Computed values

Task: estimate the r2SCAN+U result for Ag1 Co1 F3 (C2/c, #15).
Answer: ΔEf -1.89 eV per atom

Q: What does r2SCAN+U give for manganese dioxide (MnO2) (Fd-3m, #227)?
A: The ΔEf is -1.77 eV per atom.
Experiment gives MnO2 (pyrolusite, β, P42/mnm) a formation enthalpy of -520.03 kJ/mol.

Task: estimate the r2SCAN+U result for layered LiVO2 (R-3m, #166).
Answer: ΔEf -2.48 eV per atom

Q: What does DFT (r2SCAN) give for titanium monohydride (TiH) (P-42m, #111)?
A: The ΔEf is -0.39 eV per atom.

Q: What does DFT (r2SCAN) give for ordered Cs0.5Na0.5MnAs (P4mm, #99)?
A: The ΔEf is -0.65 eV per atom.

Task: estimate the DFT (r2SCAN) result for Al1 Li2 Ni1 O4 (Imma, #74).
Answer: ΔEf -2.16 eV per atom

Q: What does DFT-PBE give for BaTa2O6 (P-62c)?
A: The ΔEf is -2.85 eV per atom.

Q: What does r2SCAN+rVV10 give for Cu3 I4 Rb1 (P2, #3)?
A: The ΔEf is -0.54 eV per atom.